Relaxed structures from a DFT study of the gas-phase ligand exchange HfHF3 + SiH4 → HfH2F2 + SiH3F

They can include metastable forms and fragments. Learned potentials proposed many of the starting structures.

The products' complex (3 F, 5 H, 1 Hf and 1 Si atoms, singlet), relaxed in ωB97X-D3(BJ):
10
pbc="F F F"
Hf 0.919 1.33 -0.426
F -0.699 0.139 0.768
F 2.137 2.108 -1.654
F 1.772 1.416 1.276
H -0.548 2.452 -0.62
Si -1.015 -1.464 0.483
H 0.231 -2.218 0.705
H 0.796 -0.395 -1.156
H -2.034 -1.784 1.505
H -1.559 -1.584 -0.88
